DFT results

With r2SCAN meta-GGA, we obtain for the (210) surface of SnGe [F-43m] a surface energy per unit area of 0.9 J/m2.
Calculations on the (111) surface of PrRh3B [Pm-3m] with r2SCAN meta-GGA yield a surface energy per unit area of 2.0 J/m2.
Calculations on the luzonite Cu3AsS4(112) surface with r2SCAN meta-GGA yield a surface energy per unit area of 0.4 J/m2.
Calculations on the (001) surface of YSbS3 [P21/m] with r2SCAN+D4 yield a surface energy per unit area of 0.1 J/m2.
With r2SCAN meta-GGA, we obtain for the (311) surface of BaSrInSbO6 [F-43m] (remark: may be polar) a surface energy per unit area of 1.4 J/m2.
With r2SCAN meta-GGA, we obtain for the rock-salt hafnium(III) nitride(100) surface a surface energy per unit area of 1.7 J/m2.
With r2SCAN meta-GGA, we obtain for the ScNbNi2Ge2(11-20) surface [R3m, #160] (non-spin-polarized) a surface energy per unit area of 2.2 J/m2.
Calculations on the (151) surface of Ca2Au3In5 [Cmc21] with r2SCAN+rVV10 yield a surface energy per unit area of 1.0 J/m2.
With r2SCAN meta-GGA, we obtain for the TbOsB2(210) surface [Pnma, #62] a surface energy per unit area of 2.0 J/m2.
With r2SCAN meta-GGA, we obtain for the (01-12) surface of Ti3O2 [R-3c] a surface energy per unit area of 2.0 J/m2.
Calculations on the (10-10) surface plane of Ba(OH)I (barium hydroxide iodide) [P63mc, #186] with r2SCAN+rVV10 yield a surface energy per unit area of 0.3 J/m2.
With r2SCAN+rVV10, we obtain for the (10-12) surface of LiGeSbTe3 [P3m1] a surface energy per unit area of 0.3 J/m2.
With r2SCAN meta-GGA, we obtain for the CuMg2InSe4(100) surface [Pmn21, #31] a surface energy per unit area of 0.4 J/m2.
With r2SCAN+rVV10, we obtain for the Pt2Mo-type MoNi2(110) surface (non-spin-polarized) a surface energy per unit area of 2.8 J/m2.
Calculations on the MoOs3(10-10) surface [P63/mmc, #194] with r2SCAN meta-GGA yield a surface energy per unit area of 3.2 J/m2.
With r2SCAN meta-GGA, we obtain for the Re7Ni9(101) surface [I4/mmm, #139] a surface energy per unit area of 2.8 J/m2.
Calculations on the (12-32) surface plane of LaWN3 (lanthanum tungsten nitride) [R3c, #161] with r2SCAN+rVV10 yield a surface energy per unit area of 1.8 J/m2.
Calculations on the (116) surface of InAlBi2 [I-42d] with r2SCAN meta-GGA yield a surface energy per unit area of 0.5 J/m2.
With r2SCAN+rVV10, we obtain for the orthorhombic diantimony triselenide(100) surface a surface energy per unit area of 0.2 J/m2.
Calculations on the Sb2I2F11(010) surface [C2, #5] with r2SCAN+rVV10 yield a surface energy per unit area of 0.1 J/m2.
Calculations on the RhPdSn(013) surface [Pnma, #62] with r2SCAN meta-GGA yield a surface energy per unit area of 1.4 J/m2.
Calculations on the CaBe2Ge2-type GdIr2Si2(001) surface with r2SCAN+rVV10 yield a surface energy per unit area of 2.1 J/m2.
Calculations on the (011) surface of Ti4CuO2 [Cmcm] with r2SCAN meta-GGA yield a surface energy per unit area of 2.0 J/m2.
Calculations on the ThTc2Al10(011) surface [Cmcm, #63] with r2SCAN meta-GGA yield a surface energy per unit area of 1.7 J/m2.